crystal & system & functional & remark & ⁷¹Ga quadrupole coupling constant (C_Q) [MHz] & asymmetry η_Q of the quadrupole coupling tensor \\
\hline
amorphous InGaZnO4 with a low mass density of 4.75 g cm⁻³ & Ga atom (neighbours O at 1.79, 1.88 and 1.99 Å; H at 1.56 Å; nearest metal Ga at 3.02 Å; 1.56 Å from the defect) at interstitial H (charge -1; as H on metal; nearest metals Ga at 1.6 Å, Ga at 3.3 Å, Zn at 3.5 Å, Zn at 3.5 Å and Ga at 3.6 Å) & r²SCAN & such values missed their lab check; a learned potential made the glass; usually not the lowest form at this charge; includes a lasting rearrangement of the glass & 33.7 & 0.80 \\